crystal & symmetry & case & functional & remark & result \\
\hline
wurtzite Zn₀.₆₇Mg₀.₃₃O doped with Sc (8.33% of cation sites), charge-compensated by cation vacancies (4.17% of cation sites) & - & unstressed single-domain crystal, disorder represented by a single Zn₂₆Mg₁₆Sc₄O₄₈ quasirandom cell & HSE06 hybrid DFT & not checked against measurements & piezoelectric constant e31 -0.43 C/m²; piezoelectric constant e15 -0.31 C/m²; piezoelectric constant e31,f of a clamped film -1.82 C/m² \\
substitutional In on an Al site near the amorphous Al₂O₃/amorphous In₃GaZn₂O₈ interface & - & 1.1 Å from interface 2 in a-Al₂O₃, coordinated by 4 O & TASK & one site in one model; shallow levels aren't counted & stable charge across the gap of amorphous In3GaZn2O8 0.00 e \\
rock-salt TaC & Fm-3m & W on Ta's site next to a vacancy of Ta, in the lowest form on its migration path & DFT (PBEsol) & a rival form or path lies close; not checked against measurements & relaxation volume -4.1 Å³ \\
amorphous Ir₄₅Ta₅₅ with one added Au atom & - & starting positions at the largest voids, after relaxation, mean over sites & PBEsol on r2SCAN geometries & not checked against measurements; a learned potential made the glass & solution energy (against bulk Au) 0.51 eV; solution energy at the easiest hop's saddle (against bulk Au) 2.27 eV \\